Computed values

YPt2In (P6_3/mmc, No. 194), r2SCAN-relaxed structure by r2SCAN with spin–orbit coupling + Boltzmann transport with a constant relaxation time (remark: the same calculation in r2SCAN missed its lab check on Hall coefficients for a constant mean free path; the mean Hall coefficient's sign depends on the scattering that is assumed) → normal Hall coefficient at 295 K (low field along a, negative for n-type conduction) -0.880 ×10⁻¹⁰ m³/C, low-field ordinary Hall coeff. (295 K, B ∥ c, n-type negative) 2.96 ×10⁻¹⁰ m³/C, orientation-averaged normal Hall coefficient at 295 K (low field, negative for n-type conduction) 0.401 ×10⁻¹⁰ m³/C
wurtzite ZnO doped with 33.3% Mg on the cation sites, (0001) film, biaxial strain ε = -2%, one Zn32Mg16O48 quasirandom cell, no domain walls by DFT-r2SCAN (remark: not checked against measurements) → piezoelectric stress coefficient e33 1.11 C/m², piezoelectric stress coefficient e31 -0.73 C/m², piezoelectric stress coefficient e15 -0.56 C/m², effective piezoelectric stress coefficient e31,f of a clamped film -1.24 C/m²